DFT results

MnSe [R-3m] by PBE+U -> calculated widest gap near the Fermi level 1.628 eV, calculated gap between filled and empty levels 1.628 eV; vs expt.: MnSe (NaCl type, Fm-3m): band gap = 2.5 eV